Calculations on the (11$\bar{2}$0) facet of LuLaO$_{2}$ in R$\bar{3}$m, no. 166 (10.1 Å thin film) with DFT-PBEsol yield a density of states within about 0.2 eV of the Fermi level of 0.463 states/eV per atom.